DFT results

SrSn2F6 in C2/c; DFT-r2SCAN; density: 4.85 g/cm³
tilasite (CaMgAsO₄F); DFT-r2SCAN (remark: elastically unstable); density: 3.80 g/cm³; vs measured: density 3.77 g/cm³ (tilasite, single crystal)
Au in I4/mmm; DFT-r2SCAN (remark: elastically unstable); density: 18.5 g/cm³; vs measured: Au (Fm-3m): density 19 g/cm³ (rounded to integer)
monoclinic CoGeOS in P2₁/m, No. 11; r²SCAN+rVV10 (remark: elastically unstable); density: 4.37 g/cm³
tetragonal Ag₅Ba₂Ge₃ in P-4m2, No. 115; DFT-r2SCAN; density: 7.14 g/cm³
hibonite (Al₁₂CaO₁₉); DFT-r2SCAN; density: 3.80 g/cm³; vs measured: density 3.79 g/cm³ (hibonite, magnetoplumbite type, theoretical density)
tetragonal GaAu₃Sr in I4mm, No. 107; DFT-r2SCAN; density: 11.2 g/cm³
NbZn15 in P-6m2; DFT-r2SCAN; density: 7.67 g/cm³